Calculated properties

* RhCo [R-3m, #166], at 3 gigapascals: DFT (LDA) calculated energy gap 0.0 eV